Task: estimate the HISS result for a sheet of HfTaS2Se2 in Cm (2 layers) (remark: doubtful).
Answer: E_vac − EF 5.47 eV